Calculated properties

With PBE+D3(BJ), we obtain for monoclinic Pt3S2Se4 (C2/m, monoclinic) ((001) plane strained biaxially by -2.4%, remaining dimensions unchanged) a strain energy Es of 19.03 meV per atom and an average of the two in-plane principal stresses (tension taken as positive) of -7.000 GPa.